rev-vdW-DF2 run on atomic N on the stepped Rh(211) surface, the most weakly bound atom of an adsorbed layer of 5.6 N atoms/nm² (4 per cell), with the others left on the surface, most stable site (remark: metastable, as a structure with two adatoms bonded lies lower) finished: largest shift in a host atom's position caused by all nitrogen atoms in the cell = 0.13 angstrom, lattice distortion energy of the host per cell, induced by all N atoms together = 0.46 eV
PBEsol ΔSCF on r2SCAN geometries run on ordered Hf₀.₅Zr₀.₅O₂ [Pc, #7], Mg–Si complex (Mg_{Hf}–Si_{Hf}), polar orthorhombic phase, Hf and Zr in alternate (001) planes, charge -2, atom: O with 1 Si at 1.69 Å, 2 Zr at 2.15 to 2.33 Å and 1 Mg at 2.19 Å, 1.7 Å from the defect (remark: such values missed their lab check) finished: ΔE_B(O 1s) relative to the same site in the perfect lattice = 0.97 eV, ΔE_B(O 1s) relative to the perfect-crystal O site average = 0.75 eV
HISS run on β-gallia, Al–vacancy complex (Al_{Ga}–V_{O}), on the O site with 3 Ga neighbours at a mean 1.91 Å and the Ga site with 6 O neighbours at a mean 2.00 Å, net spin 1 μB at charge +1 and 0 μB at charge 0, in a metastable form at charge 0 (remark: one charge is never the lowest (negative U); the pair isn't bound at some charges; one vibration describes it poorly; such barriers missed their lab check, and real ones can be far lower) finished: ΔE_b for electron capture, q = +1 (classical, from potential energy curves along the configuration coordinate) = 0.06 eV, activation barrier for capture of an electron at charge +1, Marcus model = 0.00 eV
r2SCAN+rVV10 run on α-cristobalite SiO2(101) with 4.9 single silanols per nm², gain peak (mostly the O-H stretch of weakly hydrogen-bonded OH bonded to Si; the lower in wavenumber of 2 such) in the infrared difference spectrum (after less before, reacting groups only, field normal to the surface, 20 cm-1 line width) of the step O-SiMe3* + AlCl3 → O-AlCl2* + SiMe3Cl (earlier: SiMe3(NMe2) binds at O-H and loses NMe2 as HNMe2), 1.6 nm² cell (remark: such values missed their lab check in r2SCAN+rVV10; the product may have lower forms) finished: vibrational frequency in the harmonic approximation = 3666 cm⁻¹
r2SCAN+rVV10 run on SiH₃(NiPr₂) adsorption complex on clean Al(111), coverage 0.91 per nm², intact finished: work function change upon adsorption = -0.73 eV
RPBE at r2SCAN's lattice run on polar orthorhombic hafnium dioxide [Pca2₁, #29], Zr–H complex (Zr_{Hf}–Hᵢ), charge -1, C1 symmetry, local vibrational mode: the 2nd highest of 3 finished: vibrational frequency in the harmonic approximation = 1323 cm⁻¹
TASK run on Ga substituting for Al near the interface of Al₂O₃ on GaN(0001), 4.9 Å into the amorphous Al2O3 from interface 2, the N face, (000-1), of GaN against Al2O3, at a site bonded to 5 O (remark: one site in one model; shallow levels aren't counted) finished: charge state with the lowest formation energy at every Fermi level in the GaN gap = 0.00 e
PBEsol ΔSCF on r2SCAN geometries run on 4H-SiC [P63mc], Ge on Si's site next to a vacancy of C, 4H polytype, charge -2, on the C site with 4 Si at 1.89 Å and the Si site with 4 C at 1.89 to 1.90 Å, atom: Ge with 3 C at 2.00 to 2.04 Å and 1 Si at 2.55 Å, part of the defect (remark: such values missed their lab check) finished: Ge 2p BE shift referenced to the germanium-on-silicon defect with charge 0 = -1.68 eV
rev-vdW-DF2//r2SCAN+rVV10 run on Cl-passivated Ge(001)-(2×1), reaction GeH4(g) + Cl* → GeH3* + HCl(g) (exchange with a surface group; the two bonds swap partners) at a surface Ge atom, 2.56 nm² cell (remark: not checked against measurements) finished: binding energy before reaction (negative if bound) = -0.11 eV, energy of reaction between isolated reactants and isolated products = 0.00 eV, E_rxn with the gaseous product still adsorbed, relative to the separated reactants = -0.06 eV, desorption energy of the gas-phase product = 0.06 eV
HSE06 run on magnesium aluminum oxide spinel [Fd3̄m, #227], substitutional K impurity at the Mg site (remark: a further charge may be stable; not checked against measurements) finished: lowest stable charge state = -1 e
r2SCAN on HSE06 geometries run on A-lanthanum(III) oxide, substitutional Cu impurity at the La site, charge -1, spin 1/2, about Cs symmetry, nucleus: La with 7 O at 2.33 to 2.95 Å, 4.01 Å from the atom with the most spin (remark: hardly checked against measurements for such a metal; the isotropic part lacks core polarization) finished: ¹³⁹La Fermi contact hyperfine coupling = 6.35 MHz, axial component T of the ¹³⁹La A-tensor (A∥ = a_iso + 2T) = 2.28 MHz
rev-vdW-DF2 + harmonic transition-state theory run on F diffusion into the Si-terminated IrSi(011) surface, axes b < a < c, the most weakly bound atom of an adsorbed layer of 5.1 F atoms/nm² (4 per cell), with the others left on the surface, from its most stable site on the surface to that up to 2.15 Å deep (remark: not checked against measurements; a lower route may have been missed) finished: decadic logarithm of the 200 °C rate coefficient in s⁻¹ = -45.7, decadic logarithm of the 300 °C rate coefficient in s⁻¹ = -35.6, decadic logarithm of the 400 °C rate coefficient in s⁻¹ = -28.5
transition-state theory on HSE06//r2SCAN+rVV10 run on a single P adatom on monolayer 1T-HfS2 (remark: the same calculation in r2SCAN+rVV10 missed its lab check on barriers; the prefactor is assumed, and may be tenfold off) finished: adatom hop rate per path along the easy diffusion direction at 25 °C = 150000 s⁻¹, adatom hop rate per path along the easy diffusion direction at 100 °C = 6.3e+06 s⁻¹, adatom hop rate per path along the easy diffusion direction at 250 °C = 4.9e+08 s⁻¹, adatom hop rate per path along the easy diffusion direction at 400 °C = 5.9e+09 s⁻¹
PBEsol on HSE06 geometries run on argutite (germanium oxide), substitutional Mo impurity at the Ge site, charge +1, spin 1/2, about D2h symmetry, nucleus: Mo with 6 O at 1.92 to 1.94 Å, part of the defect and with the most spin (remark: transition-metal guests' couplings missed their lab check; the orbital term is left out, and may be large) finished: A_iso(⁹⁵Mo) = 30.7 MHz, anisotropic ⁹⁵Mo hyperfine constant b (A∥ = a + 2b) = 32.2 MHz
HSE06 on r2SCAN geometries run on amorphous Ga-Zn oxide (Ga:Zn = 1:2), O atom (bonded to 4 Zn; 3.15 Å from the defect) at interstitial H (charge -1; as a hydroxyl; nearest metals Zn at 2.4 Å, Zn at 2.4 Å, Zn at 2.4 Å, Zn at 2.7 Å and Ga at 2.9 Å) (remark: such values missed their lab check; a learned potential made the glass; it may ionize in a larger cell; metals trap two of the electrons, and in HSE06 such forms are almost never as stable as charge +1; includes a lasting rearrangement of the glass) finished: ¹⁷O NMR quadrupolar coupling parameter C_Q = -3.11 MHz
optB88-vdW//rev-vdW-DF2 run on N₂O* decomposition to N₂* + O* over Ir(111) in the presence of coadsorbed ethylcyclopentadienyl (EtCp) at 1.9 nm⁻², 1.61 nm² cell (remark: not checked against measurements) finished: reaction energy for separately adsorbed reactants and products = -1.99 eV